- V₆PdGe [No. 200]: DFT-r2SCAN total magnetic moment per atom 0.00 μB per atom